Calculations on ilmenite-type lithium metaarsenate with r2SCAN meta-GGA yield an electron band mass of 0.54 m_0.